[r2SCAN+U] Mn3Al2Si3O12 in Ia-3d: G-modulus = 95 GPa, Young's modulus E = 242 GPa; vs expt.: shear modulus = 93.35 GPa (garnet, single crystal, 298 K, Hill average of single-crystal constants, resonance)
[PBEsol] orthorhombic Fe7Al8 in C2221: G-modulus = 66 GPa, Young's modulus E = 171 GPa